First-principles data

GaNbO4 (I-4, tetragonal) by r2SCAN+rVV10 => max. phonon frequency 1011 cm⁻¹
MgAs2O6 (P6_3/mcm, hexagonal) by r2SCAN meta-GGA => max. phonon frequency 799 cm⁻¹, first moment of the normalized phonon density of states 450 cm⁻¹, TD derived from the average phonon frequency 863 K, largest phonon band gap 0 cm⁻¹, energy of zero-point lattice vibrations 83.7 meV per atom, specific heat at constant volume at 298 K 0.561 J/g·K
La2MgMnO6 (R-3, rhombohedral) by r2SCAN+U => max. phonon frequency 723 cm⁻¹, first moment of the normalized phonon density of states 343 cm⁻¹, TD derived from the average phonon frequency 658 K, largest phonon band gap 35 cm⁻¹, energy of zero-point lattice vibrations 63.8 meV per atom, specific heat at constant volume at 298 K 0.428 J/g·K
ZnCoIrO6 (P-31c, trigonal) by r2SCAN+U (remark: may be too low, without LO-TO splitting) => max. phonon frequency 716 cm⁻¹